Calculated properties

According to HSE, the neutral hydrogen interstitial (Hᵢ) in Cu₁₁CaSi (P-1, #2) (26 atoms per supercell, pure elements as reference) (remark: doubtful: it includes the strain energy of another functional's geometry) has a defect formation enthalpy ΔHf of 0.1 eV. At the optPBE-vdW level, the neutral nitrogen interstitial (Nᵢ) in GaZn₂Sc₃ (P-3m1, #164) (36 atoms per supercell, pure elements as reference) (remark: doubtful: it includes the strain energy of another functional's geometry) shows a defect formation enthalpy ΔHf of -1.9 eV. According to optB88-vdW, a neutral missing sodium atom (v_Na) in Mg₂NaCsSb₂ (P4mm, #99) (24 atoms per supercell, pure elements as reference) (remark: doubtful: it includes the strain energy of another functional's geometry) has a defect formation enthalpy ΔHf of 1.3 eV. At the DFT-LDA level, a neutral gallium-on-iron antisite defect (Ga_Fe) in GaCoFeSi (F-43m, #216) (32 atoms per supercell, pure elements as reference) (remark: doubtful: it includes the strain energy of another functional's geometry) shows a defect formation enthalpy ΔHf of 2.7 eV. At the r²SCAN level, a neutral missing zinc atom (v_Zn) (site 2 of 7) in Zn₇MgS₇Se (P3m1, #156) (48 atoms per supercell, pure elements as reference) shows a defect formation enthalpy ΔHf of 4.4 eV. According to HSE, a neutral missing nitrogen atom (v_N) (site 3 of 8) in ordered In₀.₁₂₅Al₀.₈₇₅N (Pm, #6) (32 atoms per supercell, pure elements as reference) (remark: doubtful: it includes the strain energy of another functional's geometry) has a defect formation enthalpy ΔHf of 4.4 eV. According to HSE, a neutral missing oxygen atom (v_O) (5-fold site) in PtCa₂O₄ (Cmmm, #65) (28 atoms per supercell, pure elements as reference) (remark: doubtful: it includes the strain energy of another functional's geometry) has a defect formation enthalpy ΔHf of 3.6 eV. At the r2SCAN+D3(BJ) level, a neutral missing silver atom (v_Ag) (site 3 of 3) in Cu₄Ag₅ (P-3m1, #164) (Cu-rich limit, 36-atom supercell) shows a defect formation enthalpy ΔHf of 1.1 eV. At the r2SCAN+D3(BJ) level, a neutral missing aluminum atom (v_Al) in Al₂Y₆N (Fm-3m, #225) (36 atoms per supercell, pure elements as reference) shows a defect formation enthalpy ΔHf of 3.5 eV. According to MACE-MPA-0 (machine-learned potential), a neutral Se vacancy (site 1 of 3) in a sheet of Hf2Pt3S7Se3 (30-atom cell, from the pure elements) (remark: doubtful) has a defect formation enthalpy ΔHf of 1.6 eV. According to GGA-PBEsol, a neutral missing copper atom (v_Cu) in Al₄InCuO₈ (F-43m, #216) (56 atoms per supercell, pure elements as reference) has a defect formation enthalpy ΔHf of 0.0 eV. According to rSCAN, a neutral missing tungsten atom (v_W) in WTa₂ZrC₄ (I-4m2, #119) (32 atoms per supercell, pure elements as reference) (remark: doubtful: it includes the strain energy of another functional's geometry) has a defect formation enthalpy ΔHf of 2.4 eV.